## Y5Pd4In in P4/mmm
r2SCAN results
reflectivity (450 nm): 39 %
reflectivity (550 nm): 49 %
reflectivity (633 nm): 50 %
reflectivity (650 nm): 50 %

## epsilon-Ag3Sn in Pmmn
r2SCAN results
remark: metallic, and in good metals electrons carry most of the heat
electronic thermal conductivity LσT at 300 K (Wiedemann–Franz): 76 W m-1 K-1
B/G: 3.40
longitudinal acoustic velocity: 3.57 km s⁻¹
transverse sound velocity: 1.64 km s⁻¹
Debye sound velocity vD: 1.85 km s⁻¹
ΘD: 207 K
κ_min: 0.54 W m-1 K-1

## paralammerite (copper(II) arsenate)
r2SCAN+U results
first-neighbor distance r(As–O): 1.67 Å
first-neighbor distance r(Cu–O): 1.91 Å

## Mn2Rh5ZnB2 in P4/mbm
r2SCAN results
first-neighbor distance r(Rh–B): 2.12 Å
first-neighbor distance r(Rh–Zn): 2.55 Å
first-neighbor distance r(Mn–B): 2.56 Å

## TiVMoPt in F-43m
r2SCAN results
mean Ti Bader volume: 9.2 Å3
mean V Bader volume: 10.2 Å3
mean Mo Bader volume: 17.7 Å3
mean Pt Bader volume: 22.2 Å3

## NaTlNpS3 in P2_1/m
r2SCAN+rVV10 results
first-neighbor distance r(Np–S): 2.61 Å
first-neighbor distance r(Na–S): 2.84 Å
first-neighbor distance r(Tl–S): 2.99 Å

## Ni5SiS2 in I4/mmm
r2SCAN+rVV10 results
spectral width of the hyperbolic regime: 0.00 eV
mean imaginary dielectric constant ε₂ due to interband transitions at wavelengths of 800 to 2500 nm: 31

## Zr3Te4 in P6_3/m
r2SCAN+rVV10 results
bulk modulus B0: 50 GPa

## CsIrNbO6 in Imma
r2SCAN results
average electron effective mass: 1.20 m_e

## PrDyS3 in Pnma
r2SCAN results
splitting of the top two valence bands: 0.00 eV

## RbAmO2(CO3) in P6_3/mmc
r2SCAN results
2p orbital population per C atom (occupied states): 1.4
mean energy of the filled carbon 2p states measured from the valence band edge: -7.97 eV
2p orbital population per O atom (occupied states): 4.5
mean energy of the filled oxygen 2p states measured from the valence band edge: -4.89 eV

## RbVO2(SeO4)·3H2O in P2_1
r2SCAN results
average electron effective mass: 3.70 m_e

## C8H4FNO2 in P2_1/c
r2SCAN+rVV10 results
Vzz(N): -6.71 ×10²¹ V/m²
electric field gradient asymmetry η at the nitrogen nucleus: 0.34
magnitude of CQ(N): 3.31 MHz
highest ν_NQR(N): 2.77 MHz
Vzz(F): 27.7 ×10²¹ V/m²
electric field gradient asymmetry η at the fluorine nucleus: 0.16

## CsPuCl6 in P-31c
r2SCAN+rVV10 shifted to the HSE06 gap results
refractive index extrapolated to infinite wavelength: 1.86
high-frequency dielectric constant: 3.45
real part of the complex refractive index at 589 nm: 1.97
zero-frequency electronic birefringence Δn(0): 0.017
birefringence at a wavelength of 589 nm: 0.023
direct optical absorption onset E_onset at 1 μm⁻¹: 2.62 eV

## Ba2GeN2 in Cmce
r2SCAN results
single-crystal elastic constant C11: 76.3 GPa
single-crystal elastic constant C12: 39.7 GPa
single-crystal elastic constant C13: 23.4 GPa
single-crystal elastic constant C22: 97.7 GPa
single-crystal elastic constant C23: 37.1 GPa
single-crystal elastic constant C33: 88.0 GPa

## Sr2Rh in Fm-3m
r2SCAN results
interband contribution to ε2 at 3 eV: 6.7
interband contribution to ε2 at 5 eV: 2.3

## SrCaPd2P2 in P-3m1
r2SCAN results
maximum ρλ over the transport axes: 99.0 ×10⁻¹⁶ Ω m²

## BiCu2O2(PO4) in Pnma
r2SCAN+U results
paramagnetic Curie temperature θp: -88 K

## CsSeS2 in C2/c
r2SCAN+rVV10 results
volume: 36 Å^3/atom

## La4PTeS2 in P2/m
r2SCAN+rVV10 results
theoretical band gap: 0.0 eV

## MgMnTe4 in P2_1/c
r2SCAN+rVV10 results
G: 27.4 GPa
Young's modulus E: 68.3 GPa
Poisson's ratio (μ): 0.25
ρ_calc: 5.76 g/cm³
B: 44.9 GPa
universal anisotropy: 0.01

## Rb3K2TlBr6 in C2/m
r2SCAN+rVV10 results
c-axis hole effective mass: 3.7 m_e
mh* (∥ b): 4.0 m_e
hole effective mass along a*: 42 m_e

## Sr2AuAl6Si4 in R-3m
r2SCAN results
ε1 at 633 nm: 14
imaginary part of the relative permittivity at 633 nm: 10

## Ba2MgAg3Sb4 in P-4m2
r2SCAN+rVV10 results
reflectivity (450 nm): 45 %
reflectivity (550 nm): 41 %
reflectivity (633 nm): 36 %
reflectivity (650 nm): 35 %